Computed values

| Crystal | Space group | Functional | Result | measured |
|---|---|---|---|---|
| intermetallic Ta₂TcRh | Fm3̄m | r2SCAN | crystal density 14.64 g/cm3; E_coh 7.30 eV per atom; N(EF) 0.65 per eV per atom | - |
| Th₂N₂Se | P3̄m1 | r2SCAN | crystal density 9.32 g/cm3; ΔE vs. competing phases -305 meV/atom; E_coh 7.00 eV per atom | density = 9.43 g/cm³ (Ce2O2S type, X-ray density, X-ray diffraction) |
| Mn₃O₄ (trimanganese tetraoxide) | Cmmm | r2SCAN+U | crystal density 4.65 g/cm3; ΔE vs. competing phases 110 meV/atom | Mn3O4 (tetragonal, I41/amd): density = 4.84 g/cm³ (298 K) |
| 3R-cuprous aluminate | - | r2SCAN | crystal density 5.14 g/cm3; ΔE vs. competing phases -30 meV/atom; E_coh 5.58 eV per atom | density = 5.104 g/cm³ (rhombohedral, X-ray) |
| intermetallic Sm₃Pt₄Al₄ | Immm | PBE | crystal density 10.23 g/cm3; ΔE vs. competing phases -14 meV/atom; N(EF) 0.54 per eV per atom | - |
| Cu₂As₂O₇ (copper(II) pyroarsenate) | C2/m | r2SCAN | crystal density 4.76 g/cm3; ΔE vs. competing phases 12 meV/atom; E_coh 4.14 eV per atom | Cu2As2O7 (monoclinic): density = 4.67 g/cm³ |
| MnReCl6 | C2 | r2SCAN+U | crystal density 3.63 g/cm3 | - |
| Sr2ZnH6 | Fm-3m | r2SCAN | crystal density 3.87 g/cm3; ΔE vs. competing phases 69 meV/atom; E_coh 2.55 eV per atom | - |
| KH₂AsO₄ (KDA) | Fdd2 | r2SCAN | crystal density 2.86 g/cm3; ΔE vs. competing phases -30 meV/atom; E_coh 3.94 eV per atom | KH2AsO4 (I-42d): density = 2.867 g/cm³ (specific gravity) |
| LiBeSO₄F | Cc | r2SCAN | crystal density 2.35 g/cm3; ΔE vs. competing phases 15 meV/atom; E_coh 4.85 eV per atom | - |
| LiScCl2 | P63/mmc | r2SCAN+rVV10 | crystal density 2.97 g/cm3; E_coh 3.86 eV per atom | - |
| Cr3VCl8 | C2/m | r2SCAN+rVV10 | crystal density 3.09 g/cm3; ΔE vs. competing phases 12 meV/atom; E_coh 3.74 eV per atom | - |
| Ru₂ZnSi₂ (ruthenium zinc silicide) | I4/mmm | r2SCAN | crystal density 7.04 g/cm3; E_coh 4.94 eV per atom; N(EF) 0.142 per eV per atom | - |
| AuK₅O₂I₂ | Pbam | r2SCAN | crystal density 4.03 g/cm3; ΔE vs. competing phases -35 meV/atom; E_coh 3.00 eV per atom | - |
| ullmannite-type IrBiTe | - | PBE | crystal density 12.16 g/cm3; E_coh 4.30 eV per atom | IrBiTe (pyrite type, Pa-3): density = 12.79 g/cm³ (298 K, X-ray density) |
| Rb3(OH)3·2H2O | Pm | r2SCAN+rVV10 | crystal density 3.13 g/cm3; ΔE vs. competing phases 11 meV/atom; E_coh 3.55 eV per atom | - |